At the OFR2 level, the point defect Hf_{Nb} in Nb6RhAu (space group Pm-3, #200) (on 1 of 24 sublattice sites) shows an electronic density of states near the Fermi level (within about 0.4 eV) of 0.981 states/eV per atom.

According to HSE06 hybrid DFT, the neutral point defect Vac_{Ir} in CrIr2Zn (space group P4/mmm, #123) (32-atom simulation cell) has an electronic density of states near the Fermi level (within about 0.4 eV) of 0.481 states/eV per atom.

According to r2SCAN+rVV10, a neutral C interstitial in Mo3Cr2N5 (space group P-6m2) (40-atom cell) has an electronic density of states near the Fermi level (within about 0.4 eV) of 0.618 states/eV per atom.

According to r2SCAN meta-GGA, the (10-10) facet of barium hafnium sulfide (BaHfS3) (space group R-3c, #167) (slab thickness = 6.1 Å) has an electron affinity of 3.7 eV.

At the DFT (PBEsol) level, the neutral point defect Vac_{S} (next to 2 Fe, 1 Rh and 1 S) in FeRhS4 (space group P21/c, #14) (24-atom simulation cell) shows an electronic density of states near the Fermi level (within about 0.4 eV) of 0.395 states/eV per atom.

At the r2SCAN+rVV10 level, the (110) surface of Nb4CrN5 (space group I4/m) (9.7 Å film) shows a workfunction of 3.5 eV.

At the r2SCAN+SOC level, the neutral point defect Au_{Rh} in Mg4RhPd2Au (space group R-3m, #166) (32-atom simulation cell) shows an electronic density of states near the Fermi level (within about 0.4 eV) of 0.348 states/eV per atom.

At the PET-OMat-S (machine-learned potential) level, NaCaClBr2 (space group Cmcm, #63) shows a lowest zone-center optical phonon frequency (negative if imaginary) of 23.54 cm^-1.

According to DD-RSH-CAM, CdZn2S3 (space group Cm, #8) has a computed width of the largest electronic gap close to EF of 3.484 eV and a computed occupied-unoccupied gap of 3.484 eV.

At the MACE-MPA-0 (machine-learned potential) level, the point defect Al_{Si} (site 3 of 3) in La2MnIr3Si4 (space group C222, #21) (on 1 of 12 sublattice sites) shows a ΔE_sub of 0.7 eV.

At the HSE06 hybrid DFT level, Si8P7N (space group Cm, #8) shows a volume per atom of 19 Å³ per atom.

According to r2SCAN meta-GGA, Pb3S2Se(001) surface (space group Immm, #71) (slab thickness = 12.7 Å) has an ionization energy of 4.6 eV.

According to r2SCAN meta-GGA, KRuS3 (space group R-3m, #166) has a bulk elastic modulus of 35 GPa.

According to r2SCAN+D3(BJ), the point defect Br_{S} (site 3 of 3) in MgLa3AlS7 (space group P63, #173) (on 1 of 14 sublattice sites) (remark: doubtful) has a cell spin magnetic moment of 0.000 μ_B and a largest on-site spin moment of 0.000 μ_B.

According to HSE06+D3(BJ), an atomically thin sheet of sodium hexachlorozirconate(IV) (Na2ZrCl6) (space group R-3, #148) (2 monolayers) has an ionization energy of 9.1 eV.

According to LAK, the point defect Se_{P} in LiSrP (space group P4/nmm, #129) (on 1 of 16 sublattice sites) has a computed width of the largest electronic gap close to EF of 1.468 eV and a computed occupied-unoccupied gap of 0.000 eV.